Simulation summary

ordered Hf0.25Ti0.75 in #123, under +6.75% shear between [110] and [001] by BLYP (remark: without LO-TO splitting) -> ω_max(Γ) 211 1/cm
CdCuO2 in #123 by LDA -> density of states within about 0.2 eV of the Fermi energy 0.205 states/eV per atom, mean Fermi speed 5.882 10⁵ m/s